rev-vdW-DF2 predicts that an ordered monolayer of the carboxylic acid C5H10O2 (R-COOH → RCOO* + ½ H2, R = butyl) on bare NiAl(110) (4.33 molecules per nm², 1 per cell) (remark: this kind of calculation missed its lab check; such changes were mostly too negative) has a ΔWF upon coating of -1.85 eV.
rev-vdW-DF2 gives an ordered monolayer of the thiol C6H6S (R-SH → RS* + H*, R = phenyl, H* on a surface anion) on adsorbate-free rutile-type TiO$_{2}$(110) (coverage 3.49 molecules nm⁻², 2 per surface cell) (remark: this kind of calculation missed its lab check; sensitive to the slab's thickness; such changes were mostly too negative; protons moved, so the layer isn't quite the equation's product) a change in work function after coating, taken as the vacuum-level step with band bending neglected of -1.06 eV.
optB88-vdW on rev-vdW-DF2 geometries gives an ordered monolayer of the phosphonic acid C10H6F17O3P (R-PO(OH)2 → RPO3H* + H*, R = 1H,1H,2H,2H-perfluorodecyl, H* on a surface anion) on bare wurtzite ZnO(10-10) (2.39 molecules per nm², 2 per cell) (remark: this kind of calculation missed its lab check; such changes were mostly too negative) a change in work function after coating, taken as the vacuum-level step with band bending neglected of 0.20 eV.
r2SCAN+rVV10 on rev-vdW-DF2 geometries gives an ordered monolayer of the sulfonic acid C4H10O3S (R-SO3H → RSO3* + ½ H2, R = butyl) on pristine Ir(111) (coverage 3.93 molecules nm⁻², 1 per surface cell) (remark: this kind of calculation missed its lab check; such changes were mostly too negative) a ΔWF upon coating of -0.46 eV.
BEEF-vdW on rev-vdW-DF2 geometries predicts that an ordered monolayer of the thiol C11H22S (R-SH → RS* + H*, R = undec-10-enyl, H* on a surface anion) on adsorbate-free monoclinic ZrO$_{2}$($\bar{1}$11) surface (coverage 2.25 molecules nm⁻², 1 per surface cell) (remark: this kind of calculation missed its lab check; such changes were mostly too negative) has a change in work function after coating, taken as the vacuum-level step with band bending neglected of -0.60 eV.
optB88-vdW on rev-vdW-DF2 geometries gives an ordered monolayer of the carboxylic acid C3H6O2 (R-COOH → RCOO* + H*, R = ethyl, H* on a surface anion) on pristine AlN(10$\bar{1}$0) (coverage 2.59 molecules nm⁻², 2 per surface cell) (remark: this kind of calculation missed its lab check; such changes were mostly too negative) a change in work function after coating, taken as the vacuum-level step with band bending neglected of -1.63 eV.
BEEF-vdW on rev-vdW-DF2 geometries gives an ordered monolayer of the phosphonic acid C18H39O3P (R-PO(OH)2 → RPO3* + H2, R = octadecyl) on bare Ag(111) (3.97 molecules per nm², 2 per cell) (remark: this kind of calculation missed its lab check; such changes were mostly too negative) a ΔWF upon coating of 0.69 eV.